DFT results

amorphous InGaZnO<sub>4</sub> cooled from the melt at 270 K/ps, Zn atom (neighbours O at 1.88, 1.95, 2.02 and 2.17 Å; nearest metal Ga at 2.83 Å), melt-quench model no. 1, without defects | r2SCAN ΔSCF (remark: not checked against measurements; a learned potential made the glass) | core-level Zn 2p binding-energy shift (relative to its element's mean in the defect-free film): 0.16 eV